Computed values

Hg2Cd2ZnTe5 [C2], temperature: 300, mass of: Hg, mass: 112.4 by Boltzmann equation in r²SCAN+rVV10, with Hg's mass set to 112.4 => relative coherence contribution to the lattice thermal conductivity at room temperature (BTE, r2SCAN, one element's mass changed) 10.40 %, 4-phonon to total scattering rate ratio τ_4ph⁻¹/τ_tot⁻¹ for heat-carrying modes with one element's mass rescaled (phonon BTE, r2SCAN, 300 K) 33.5 %, κ-weighted median phonon MFP at room temperature with mass substitution on one element (Boltzmann transport, r2SCAN meta-GGA) 69.3 nm, lattice thermal conductivity along the a axis at room temperature from the Boltzmann transport equation in r2SCAN with the atomic mass of one element changed 1.27 W m⁻¹ K⁻¹, b-direction κph at room temperature from the Peierls–Boltzmann equation at the r²SCAN level, with one element assigned a different atomic mass 1.22 W m⁻¹ K⁻¹, κph ∥ c (300 K, phonon BTE, DFT-r2SCAN, modified mass for one element) 1.23 W m⁻¹ K⁻¹
In2ZrSe3 [P21/m] by r²SCAN => theoretical smallest direct gap 0.43 eV
wurtzite MgTe [P63mc] by HSE => theoretical smallest direct gap 3.38 eV [measured: band gap = 3.49 eV (β, wurtzite, direct)]
Ba2(CN2)F2 [P-3m1] by r²SCAN => max. principal κL (300 K, BTE, r2SCAN) 2.49 W m⁻¹ K⁻¹
Mn6Co6Ga3Ge [R-3m] by r²SCAN => bulk modulus B 146 GPa
Hg2TeO4 [C2/c] by r²SCAN+rVV10 => volume per atom 16.5 Å3/atom
Hf2Pd [I4/mmm], (110) surface by r²SCAN => workfunction 3.92 eV
HfIr2 [I41/amd] by r²SCAN => bulk modulus B 263 GPa
KNaTiO3 [C2/c] by r²SCAN => κL along a at room temperature (BTE, r2SCAN) 3.20 W m⁻¹ K⁻¹, b-axis κl at room temperature obtained by solving the BTE with the r²SCAN functional 3.00 W m⁻¹ K⁻¹, c-axis lattice thermal conductivity at room temperature from the Boltzmann transport equation with r2SCAN 6.05 W m⁻¹ K⁻¹, mean free path above which phonons carry half of the heat at room temperature (Boltzmann transport, r²SCAN) 12.3 nm, average LTC at room temperature excluding isotope scattering, from r2SCAN Boltzmann transport calculations 4.05 W m⁻¹ K⁻¹, four-phonon scattering fraction for heat-carrying modes at room temperature from the Boltzmann transport equation with r2SCAN 15.6 %
orthorhombic CaTiO3 [Pnma] by r²SCAN with independent particles and HSE06's gap, at 589 nm => double refraction at 589 nm (if that is longer than the direct-gap wavelength) 0.005, sub-direct-gap refractive index n(589 nm) 2.31
zinc-blende MgS by r²SCAN => κL along a at room temperature (BTE, r2SCAN) 43.36 W m⁻¹ K⁻¹, b-axis κl at room temperature obtained by solving the BTE with the r²SCAN functional 43.36 W m⁻¹ K⁻¹, c-axis lattice thermal conductivity at room temperature from the Boltzmann transport equation with r2SCAN 43.36 W m⁻¹ K⁻¹, mean free path above which phonons carry half of the heat at room temperature (Boltzmann transport, r²SCAN) 66.2 nm, average LTC at room temperature excluding isotope scattering, from r2SCAN Boltzmann transport calculations 46.05 W m⁻¹ K⁻¹, four-phonon scattering fraction for heat-carrying modes at room temperature from the Boltzmann transport equation with r2SCAN 11.7 %
SnVO4 [Cmmm] by r²SCAN => bulk modulus B 234 GPa
Gd4O4Se3 [Cm], temperature: 300 by Boltzmann equation in PET-OMat, on a structure that the potential relaxed and DFT didn't => phonon ⟨Γ/ω⟩ at room temperature (MLIP, BTE) 1.50 %, coherence fraction κC/κL at room temperature (MLIP, BTE) 5.00 %, four-phonon scattering fraction for heat-carrying phonons at room temperature (BTE, MLIP) 6.0 %, phonon MFP at 50% of cumulative κL at room temperature from the Boltzmann transport equation with an MLIP 21.6 nm
PtTe2 [P-3m1] by Meep, on r²SCAN+D4 => WGP extinction ratio at 193 nm 19.1 dB, WGP transmission T (λ = 193 nm) 28 %
MgBeTe2 [I-42d] by evGW0 from r²SCAN => smallest direct gap from eigenvalue self-consistent GW0 3.69 eV
Ag2BeSnS4 [I-42m] by r²SCAN, of the electrons alone, at long wavelengths => linear birefringence 0.060, refractive index 2.586
chalcopyrite AgGaTe2, (211) surface by r²SCAN+rVV10 => surface formation energy 0.50 J m⁻²
Al2BiP [I-42d] by r²SCAN => shear elastic modulus 37 GPa, Young's modulus 94 GPa
SrZnO2 [Pnma] by r²SCAN+rVV10 => bulk modulus B 106 GPa
Cu2InGaTe4 [I-4], temperature: 300 by GGA-PBEsol => κ_lat,c (300 K, BTE, PBEsol) 8.15 W m⁻¹ K⁻¹
Ti4GaAlN2 [P-6m2] by Boltzmann equation in r²SCAN => r2SCAN BTE coherent share of κ_lat at room temperature 0.58 %, mean fractional phonon linewidth ⟨Γ/ω⟩ at room temperature from r²SCAN 0.6 %
TaMo2B2 [P4/mbm], (201) surface by r²SCAN => workfunction 4.53 eV
CuMgVO4 [Cmcm] by r²SCAN0 => magnetization M 0.00 μB per atom
SrPtIn [Pnma], wavelength: 827, thickness: 10 by r²SCAN => b* color value (+ yellow, − blue) -6, chroma C* 10, solar absorptance αs (flat surface) 43 %, luminous transmittance in daylight (10 nm film) 38 %, width of the hyperbolic energy window 0.00 eV, polarization contrast in reflectance at 827 nm 13 points
BiScS3 [Pnma], temperature: 600, bands: hse06, carriers: holes, doping: 19 by AMSET without the carriers' screening of phonons (r²SCAN's bands fitted to HSE06's, with spin-orbit coupling) => hole mobility at 600 K (AMSET) 4 cm² V⁻¹ s⁻¹, hole drift mobility along the second-best axis at T = 600 K from AMSET 5 cm² V⁻¹ s⁻¹, relative contribution of polar optical phonons to hole scattering in the pure crystal at 600 K 98 %, hole POP scattering rate at 600 K (undoped crystal) 320.1 per ps, μh (p = 10¹⁹ cm⁻³, 600 K, AMSET) 4 cm² V⁻¹ s⁻¹, σ (p = 10¹⁹ cm⁻³, 600 K, AMSET) 7 S/cm
ScAlCO [R-3m] by r²SCAN => electronic dielectric permittivity εel (r2SCAN meta-GGA) 7.82
CaNb3O6 [Immm] by r²SCAN => ΔEf -2.88 eV atom⁻¹
Mn2FeTaO6 [R3] by HSE06, on the structure from r²SCAN+U, of the electrons alone, at long wavelengths => linear birefringence 0.082, refractive index 2.242
Ba2Ga2O5 [Pbca] by r²SCAN => bulk modulus B 78 GPa
K2MnTe2 [Ibam] by r²SCAN => magnetization M 0.00 μB per atom
Sc2Mn3Al [C2] by r²SCAN => ΔEf -0.26 eV atom⁻¹
In2HfO5 [Pnma] by Boltzmann equation in the hybrid HSE06 => coherence (tunnelling) conductivity normalised to total κL at room temperature (HSE06 + BTE) 27.73 %, κph anisotropy ratio (max/min, 300 K, HSE06-BTE) 1.41, phonon thermal conductivity κph in the direction where it is lowest, from the Boltzmann equation with HSE06 at room temperature 2.05 W m⁻¹ K⁻¹, mode-averaged relative phonon linewidth ⟨Γ/ω⟩ (HSE06 + BTE, 300 K) 6.06 %, orientation-averaged phonon thermal conductivity at room temperature calculated with the HSE06 hybrid functional 2.55 W m⁻¹ K⁻¹